DFT results

SiC (F-43m), O on C's site at the C core of the 30° Shockley partial, Burgers vector 1/6⟨112⟩, line along ⟨110⟩, glide plane (111), core structure: glide set, with its core atoms paired along the line, one defect per 12.3 Å of line by DFT-r2SCAN (remark: this method missed its lab check in Si) => defect–dislocation interaction energy, attraction counted as positive, Fermi energy 0.49 eV above the valence band edge 2.58 eV, defect–dislocation interaction energy, attraction counted as positive, Fermi energy 1.72 eV above the valence band edge 4.22 eV
cubic elemental silver (Fm-3m), Ag-site Sc impurity at the edge dislocation (b = 1/2⟨110⟩), Burgers vector 1/2⟨110⟩, line along ⟨112⟩, glide plane (111), one defect per 9.9 Å of line by r2SCAN on PBEsol geometries (remark: this method missed its lab check) => binding energy to the dislocation (positive = attractive) 0.11 eV
AlN (P63mc), C on N's site at the threading edge (a-type) dislocation, Burgers vector 1/3⟨11-20⟩, line along [0001], glide plane (1-100), core structure: 4 ring, one defect per 10.0 Å of line by dielectric-dependent r2SCAN hybrid on r2SCAN geometries (remark: the same calculation in r2SCAN missed its lab check in Si) => defect–dislocation interaction energy at defect charge q = -1, with attraction counted as positive 2.05 eV
hexagonal zinc(II) oxide (P63mc), Zn-site Cu at a c-type TSD, Burgers vector [0001], line along [0001], lowest core structure found, one defect per 10.4 Å of line by DFT-r2SCAN (remark: this method missed its lab check in Si) => defect–dislocation interaction energy, attraction counted as positive, Fermi energy 0.1 eV above the valence band edge 1.78 eV, defect–dislocation interaction energy, attraction counted as positive, Fermi energy 1.17 eV above the valence band edge 1.33 eV
cubic aluminium antimonide (F-43m), C_Sb substitutional defect at a 30° Shockley partial with Al core, Burgers vector 1/6⟨112⟩, line along ⟨110⟩, glide plane (111), core structure: glide set, with its core atoms paired along the line, one defect per 17.5 Å of line by HSE06 on r2SCAN geometries (remark: the same calculation in r2SCAN missed its lab check in Si; includes the potential of a charged line, which depends on the cell) => defect–dislocation interaction energy, attraction counted as positive, Fermi energy 0.28 eV above the valence band edge 1.13 eV, defect–dislocation interaction energy, attraction counted as positive, Fermi energy 1.35 eV above the valence band edge 0.32 eV
cubic zinc(II) selenide (F-43m), interstitial Cu at the perfect screw dislocation, Burgers vector 1/2⟨110⟩, line along ⟨110⟩, lowest core structure found, one defect per 16.0 Å of line by HSE06 on r2SCAN geometries (remark: the same calculation in r2SCAN missed its lab check in Si; the core shifts or is rebuilt, so it depends on the defects' spacing) => defect–dislocation interaction energy at defect charge q = +1, with attraction counted as positive 0.90 eV
cubic boron monoarsenide (F-43m), N_As substitutional defect at a 30° Shockley partial with B core, Burgers vector 1/6⟨112⟩, line along ⟨110⟩, glide plane (111), core structure: glide set, with its core atoms paired along the line, one defect per 13.5 Å of line by DFT-r2SCAN (remark: this method missed its lab check in Si; the clean dislocation would itself be charged) => defect–dislocation interaction energy at defect charge q = 0, with attraction counted as positive 0.73 eV
Si (Fd-3m), interstitial Be at the 30° Shockley partial, Burgers vector 1/6⟨112⟩, line along ⟨110⟩, glide plane (111), core structure: glide set, with its core atoms paired along the line, one defect per 15.4 Å of line by DFT-r2SCAN (remark: this method missed its lab check) => defect–dislocation binding energy at midgap EF, q = 0 at the core and q = +1 in the bulk, positive for attraction 0.90 eV, defect–dislocation interaction energy at defect charge q = +2, with attraction counted as positive 0.47 eV, defect–dislocation interaction energy at defect charge q = +1, with attraction counted as positive 0.58 eV, defect–dislocation interaction energy at defect charge q = 0, with attraction counted as positive 1.06 eV
cubic aluminium (Fm-3m), Ni_Al at the 60° 1/2⟨110⟩ dislocation, Burgers vector 1/2⟨110⟩, line along ⟨110⟩, glide plane (111), one defect per 8.5 Å of line by DFT-PBEsol (remark: the same calculation in r2SCAN missed its lab check) => binding energy to the dislocation (positive = attractive) 0.35 eV
cubic gallium(III) phosphide (F-43m), silicon replacing phosphorus at the gallium core of the Lomer edge dislocation, Burgers vector 1/2⟨110⟩, line along ⟨110⟩, glide plane (001), core structure: 5/7 ring, one defect per 15.4 Å of line by DFT-r2SCAN (remark: this method missed its lab check in Si; includes the potential of a charged line, which depends on the cell; the crystal between the cell's cores is strongly sheared) => defect–dislocation interaction energy, attraction counted as positive, Fermi energy 0.34 eV above the valence band edge 0.66 eV, defect–dislocation interaction energy, attraction counted as positive, Fermi energy 1.14 eV above the valence band edge 0.52 eV
GaN (P63mc), P on N's site at the threading edge (a-type) dislocation, Burgers vector 1/3⟨11-20⟩, line along [0001], glide plane (1-100), core structure: 8 ring, one defect per 10.4 Å of line by DFT-r2SCAN (remark: this method missed its lab check in Si; the clean core has a lower form, which was corrected for; the core shifts or is rebuilt, so it depends on the defects' spacing) => defect–dislocation interaction energy at defect charge q = 0, with attraction counted as positive 3.14 eV, defect–dislocation interaction energy at defect charge q = +1, with attraction counted as positive 3.73 eV
cubic carbon (Fd-3m), B_i at the Lomer dislocation, Burgers vector 1/2⟨110⟩, line along ⟨110⟩, glide plane (001), core structure: 5/7 ring, one defect per 10.1 Å of line by HSE06 on r2SCAN geometries (remark: the same calculation in r2SCAN missed its lab check in Si; the crystal between the cell's cores is strongly sheared) => defect–dislocation interaction energy at defect charge q = -1, with attraction counted as positive 7.73 eV, defect–dislocation interaction energy at defect charge q = 0, with attraction counted as positive 7.02 eV
Ge (Fd-3m), interstitial O at the Lomer edge dislocation, Burgers vector 1/2⟨110⟩, line along ⟨110⟩, glide plane (001), core structure: 5/7 ring, one defect per 16.1 Å of line by dielectric-dependent r2SCAN hybrid on r2SCAN geometries (remark: the same calculation in r2SCAN missed its lab check in Si; an electronic state is unsure; the crystal between the cell's cores is strongly sheared) => defect–dislocation interaction energy at defect charge q = 0, with attraction counted as positive 1.28 eV
Ta (Im-3m), interstitial He at the 1/2⟨111⟩ 71° mixed dislocation, Burgers vector 1/2⟨111⟩, line along ⟨111⟩, glide plane (110), one defect per 8.5 Å of line by r2SCAN on PBEsol geometries (remark: this method missed its lab check) => binding energy to the dislocation (positive = attractive) 0.62 eV
cubic gold (Fm-3m), Au-site Sc impurity at the edge dislocation (b = 1/2⟨110⟩), Burgers vector 1/2⟨110⟩, line along ⟨112⟩, glide plane (111), one defect per 10.0 Å of line by r2SCAN on PBEsol geometries (remark: this method missed its lab check in other metals) => binding energy to the dislocation (positive = attractive) 0.09 eV
cubic metallic rhodium (Fm-3m), Rh-site Ar impurity at the edge dislocation (b = 1/2⟨110⟩), Burgers vector 1/2⟨110⟩, line along ⟨112⟩, glide plane (111), one defect per 9.3 Å of line by r2SCAN on PBEsol geometries (remark: this method missed its lab check in other metals) => binding energy to the dislocation (positive = attractive) 1.56 eV
cubic aluminium arsenide (F-43m), interstitial Zn at the core of the 30° Shockley partial dislocation with As core atoms, Burgers vector 1/6⟨112⟩, line along ⟨110⟩, glide plane (111), core structure: glide set, with its core atoms paired along the line, one defect per 16.1 Å of line by HSE06 on r2SCAN geometries (remark: the same calculation in r2SCAN missed its lab check in Si) => defect–dislocation binding energy at midgap EF, q = 0 at the core and q = +2 in the bulk, positive for attraction 2.20 eV, defect–dislocation interaction energy at defect charge q = 0, with attraction counted as positive 2.78 eV
cubic niobium metal (Im-3m), Nb-site Mo impurity at the edge dislocation (b = 1/2⟨111⟩), Burgers vector 1/2⟨111⟩, line along ⟨112⟩, glide plane (110), one defect per 8.0 Å of line by RPBE on PBEsol geometries (remark: the same calculation in r2SCAN missed its lab check in other metals; only the best place tried, as it's hardly bound or is repelled) => binding energy to the dislocation (positive = attractive) 0.01 eV
cubic zinc telluride (F-43m), Zn-site Cd at a perfect (undissociated) screw dislocation, Burgers vector 1/2⟨110⟩, line along ⟨110⟩, lowest core structure found, one defect per 17.3 Å of line by HSE06 on r2SCAN geometries (remark: the same calculation in r2SCAN missed its lab check in Si) => defect–dislocation interaction energy, attraction counted as positive, Fermi energy 0.13 eV above the valence band edge 0.44 eV, defect–dislocation interaction energy, attraction counted as positive, Fermi energy 1.84 eV above the valence band edge 0.20 eV
hexagonal ruthenium metal (P63/mmc), sulfur solute on a ruthenium site at an edge ⟨a⟩ dislocation on the basal plane, Burgers vector 1/3⟨11-20⟩, line along ⟨1-100⟩, glide plane (0001), one defect per 9.3 Å of line by r2SCAN on PBEsol geometries (remark: this method missed its lab check in other metals) => binding energy to the dislocation (positive = attractive) 2.97 eV
GaAs (F-43m), Mn on Ga's site at the Ga core of the Frank partial of vacancy type, Burgers vector 1/3⟨111⟩, line along ⟨110⟩, fault plane (111), lowest core structure found, one defect per 16.0 Å of line by DFT-r2SCAN (remark: this method missed its lab check in Si) => defect–dislocation interaction energy at defect charge q = 0, with attraction counted as positive 0.69 eV
cubic molybdenum (Im-3m), Sc_Mo at a ⟨100⟩-type edge dislocation, Burgers vector ⟨100⟩, line along ⟨011⟩, glide plane (011), one defect per 8.9 Å of line by DFT-PBEsol (remark: the same calculation in r2SCAN missed its lab check in other metals) => binding energy to the dislocation (positive = attractive) 1.11 eV
hexagonal zirconium (P63/mmc), chromium on the zirconium site at the prism-plane a-type edge dislocation, Burgers vector 1/3⟨11-20⟩, line along [0001], glide plane (1-100), one defect per 10.2 Å of line by RPBE on PBEsol geometries (remark: the same calculation in r2SCAN missed its lab check in other metals) => binding energy to the dislocation (positive = attractive) 0.41 eV